Task: estimate the r2SCAN+rVV10 result for SiMe3(NHSiMe3) adsorbed on fluorinated anatase TiO2(101), with 5.2 terminal F and 5.2 bridging F per nm² (molecular adsorbate, areal density 0.86 nm⁻²) (remark: the gap nearly closes, so it's sensitive to the cell and method).
Answer: deformation energy of the surface 0.07 eV, deformation energy of the adsorbate 0.03 eV, interaction energy of the deformed adsorbate and surface -0.78 eV and nonlocal dispersion term of the adsorption energy -0.45 eV

Task: estimate the r2SCAN+rVV10 result for ZnEt2 adsorbed on β-Si3N4(10-10) with 4.5 NH2 and 4.5 NH per nm² (molecular adsorbate, areal density 0.76 nm⁻²).
Answer: deformation energy of the surface 0.30 eV, deformation energy of the adsorbate 0.43 eV, interaction energy of the deformed adsorbate and surface -1.81 eV and nonlocal dispersion term of the adsorption energy -0.51 eV

Q: What does r2SCAN+rVV10 give for RuCp2 adsorbed on Ge(111), with one H on each top Ge atom (molecular adsorbate, areal density 0.80 nm⁻²)?
A: The deformation energy of the surface is 0.00 eV, the deformation energy of the adsorbate is 0.00 eV, the interaction energy of the deformed adsorbate and surface is -0.42 eV and the nonlocal dispersion term of the adsorption energy is -0.35 eV.

Q: What does r2SCAN+rVV10 give for AlMe2(OiPr) adsorbed on bare GaN(10-10) (molecular adsorbate, areal density 1.01 nm⁻²) (remark: at best metastable, as a reacted form is lower in r2SCAN+rVV10)?
A: The deformation energy of the surface is 0.47 eV, the deformation energy of the adsorbate is 1.20 eV, the interaction energy of the deformed adsorbate and surface is -5.18 eV and the nonlocal dispersion term of the adsorption energy is -0.58 eV.

Task: estimate the r2SCAN+rVV10 result for WCl₅ on amorphous Al₂O₃ with fluorine at 7.2 per nm² (molecular adsorbate, areal density 0.90 nm⁻²) (remark: partly dissociated, with a bond stretched by over 18%; one small patch, and a learned potential made the glass; the surface is metastable, as it has a lower form; a bond of the surface opens).
Answer: deformation energy of the surface 8.23 eV, deformation energy of the adsorbate 3.27 eV, interaction energy of the deformed adsorbate and surface -13.68 eV, nonlocal dispersion term of the adsorption energy -0.55 eV, zero-point energy change on adsorption 0.04 eV and highest harmonic wavenumber of the adsorbate 578 cm-1